Calculated properties

r²SCAN+rVV10 run on Lu1 O8 Sb2 Tl1 in Imm2 finished: bulk modulus B = 177 GPa
DFT-r2SCAN run on Ir2 P2 Y1 in P3₁21 finished: net magnetization = 0.00 Bohr magnetons per atom
DFT-PBE run on Au2 La1 in P6/mmm finished: volume = 24.7 Å3/atom
DFT-PBE run on I3 N3 Na4 in P3̄m1 finished: crystal density = 2.55 g/cm3, decomposition energy (negative if stable) = 89 meV per atom, E_coh per atom = 3.12 eV per atom
DFT-r2SCAN run on Cr2 Ga1 K1 O8 in C2/m finished: volume = 14.8 Å3/atom
DFT-HSE06 run on Al1 Si2 Te6 Tl1 in P1 finished: computed minimum direct energy gap = 2.25 eV
DFT-PBE run on Tc1 Zr4 in I4/m finished: formation energy per atom = -0.19 eV per atom
DFT-r2SCAN run on Co1 Si1 Te1 in P2₁/c finished: computed minimum direct energy gap = 0.91 eV